First-principles data

We ran r2SCAN on a Ge dangling bond (backed by two Si and one Ge) near the interface of SiO2 on relaxed Si0.5Ge0.5(001) (0.9 Å into the Si0.5Ge0.5 from interface 1, total charge 0, reaction: Ge• + H2S → Ge-SH + H) (remark: one path at one site in one model; the released atom ends up bonded, not free; the top is that of the reactants' approach, before the bond breaks; not checked against measurements) and found that its forward barrier is 0.66 eV and its reverse barrier is 0.37 eV. We ran HISS on a singly coordinated O bonded to one Al near the a-Al2O3/monolayer WSe2 interface (1.1 Å into the amorphous Al2O3 from interface 2, total charge 0, reaction: O-H → bare O + H on a nearby anion) (remark: one path at one site in one model; not checked against measurements) and found that its forward barrier is 1.05 eV, its reverse barrier is 0.22 eV and its reaction energy (final less initial state) is 0.83 eV.